{"formula": "Ti", "sg": "P63/mmc", "case": "Cl migration by the interstitial mechanism, at the highest saddle for diffusion in three dimensions, Cl next to 6 Ti, host Ti displaced off the lattice sites", "xc": "r²SCAN", "shortest Cl-Ti interatomic distance [Å]": 2.20, "distance from Cl to the nearest ideal Ti lattice site (vacant) [Å]": 1.47, "Cl hop length [Å]": 2.32}